DFT results

With r2SCAN, we obtain for SmF3 in Pnma (at 600 K) a lattice thermal conductivity of 2.4 W m⁻¹ K⁻¹, an isotopically pure κ_ph of 2.4 W m⁻¹ K⁻¹, a lattice thermal conductivity including grain-boundary scattering (100 nm grains) of 2.1 W m⁻¹ K⁻¹, a lattice thermal diffusivity of 0.77 mm²/s, an isochoric heat capacity Cv of 3.12 MJ/(m³ K) and a heat-capacity-weighted anharmonic phonon linewidth as a percentage of frequency of 5.8.
With r2SCAN+U, we obtain for SrNi2F8 in #5 (T = 300 K) an a-axis phonon thermal conductivity κ_ph of 1.7 W m⁻¹ K⁻¹, a lattice thermal conductivity along [010] of 2.1 W m⁻¹ K⁻¹ and a lattice thermal conductivity κ_l in the c direction of 2.6 W m⁻¹ K⁻¹.
Calculations on Zr3Ge in #86 (T = 300 K) with r2SCAN (remark: metallic, and in good metals electrons carry most of the heat; the lattice part leaves out scattering by electrons, so may be too high) yield an a-axis phonon thermal conductivity κ_ph of 4.1 W m⁻¹ K⁻¹, a lattice thermal conductivity along [010] of 4.1 W m⁻¹ K⁻¹ and a lattice thermal conductivity κ_l in the c direction of 5.0 W m⁻¹ K⁻¹.
With r2SCAN, we obtain for RhNbO4 in #109 (T = 300 K) an a-axis phonon thermal conductivity κ_ph of 12 W m⁻¹ K⁻¹, a lattice thermal conductivity along [010] of 12 W m⁻¹ K⁻¹ and a lattice thermal conductivity κ_l in the c direction of 10 W m⁻¹ K⁻¹.
With r2SCAN, we obtain for CuSc5Se8 in #216 (T = 300 K) a lattice thermal conductivity of 3.6 W m⁻¹ K⁻¹, an isotopically pure κ_ph of 3.6 W m⁻¹ K⁻¹, a lattice thermal conductivity including grain-boundary scattering (100 nm grains) of 2.1 W m⁻¹ K⁻¹, a lattice thermal diffusivity of 2.2 mm²/s, an isochoric heat capacity Cv of 1.61 MJ/(m³ K) and a heat-capacity-weighted anharmonic phonon linewidth as a percentage of frequency of 1.9.
With r2SCAN+rVV10, we obtain for Gd2GeI2 in #164 (T = 300 K) an a-axis phonon thermal conductivity κ_ph of 7.3 W m⁻¹ K⁻¹, a lattice thermal conductivity along [010] of 7.3 W m⁻¹ K⁻¹ and a lattice thermal conductivity κ_l in the c direction of 0.88 W m⁻¹ K⁻¹.
Calculations on Cu3SbSe4 in I-42m (at 300 K) with r2SCAN yield a lattice thermal conductivity of 4.7 W m⁻¹ K⁻¹, an isotopically pure κ_ph of 4.7 W m⁻¹ K⁻¹, a lattice thermal conductivity including grain-boundary scattering (100 nm grains) of 2.5 W m⁻¹ K⁻¹, a lattice thermal diffusivity of 2.7 mm²/s, an isochoric heat capacity Cv of 1.76 MJ/(m³ K) and a heat-capacity-weighted anharmonic phonon linewidth as a percentage of frequency of 3.2. When Cu3SbSe4 (I-42m) is measured, the thermal conductivity is 3 W/(m K).
With r2SCAN+rVV10, we obtain for BaYAgSe2S in #63 (T = 600 K) an a-axis phonon thermal conductivity κ_ph of 1.5 W m⁻¹ K⁻¹, a lattice thermal conductivity along [010] of 0.92 W m⁻¹ K⁻¹ and a lattice thermal conductivity κ_l in the c direction of 1.3 W m⁻¹ K⁻¹.
Calculations on spherocobaltite (cobalt carbonate) (T = 300 K) with r2SCAN+U yield an a-axis phonon thermal conductivity κ_ph of 10 W m⁻¹ K⁻¹, a lattice thermal conductivity along [010] of 10 W m⁻¹ K⁻¹ and a lattice thermal conductivity κ_l in the c direction of 11 W m⁻¹ K⁻¹.
Calculations on La2CoHfO6 in P21/c (at 300 K) with r2SCAN+U yield a lattice thermal conductivity of 3.8 W m⁻¹ K⁻¹, an isotopically pure κ_ph of 3.8 W m⁻¹ K⁻¹, a lattice thermal conductivity including grain-boundary scattering (100 nm grains) of 2.6 W m⁻¹ K⁻¹, a lattice thermal diffusivity of 1.5 mm²/s, an isochoric heat capacity Cv of 2.59 MJ/(m³ K) and a heat-capacity-weighted anharmonic phonon linewidth as a percentage of frequency of 2.9.
With r2SCAN, we obtain for SrSbF5 in #57 (T = 300 K) an a-axis phonon thermal conductivity κ_ph of 0.78 W m⁻¹ K⁻¹, a lattice thermal conductivity along [010] of 0.85 W m⁻¹ K⁻¹ and a lattice thermal conductivity κ_l in the c direction of 1.2 W m⁻¹ K⁻¹.
Calculations on M-type gadolinium tantalate (T = 300 K) with r2SCAN yield a lattice thermal conductivity of 5.5 W m⁻¹ K⁻¹, an isotopically pure κ_ph of 5.5 W m⁻¹ K⁻¹, a lattice thermal conductivity including grain-boundary scattering (100 nm grains) of 3.9 W m⁻¹ K⁻¹, a lattice thermal diffusivity of 2.2 mm²/s, an isochoric heat capacity Cv of 2.52 MJ/(m³ K) and a heat-capacity-weighted anharmonic phonon linewidth as a percentage of frequency of 2.2.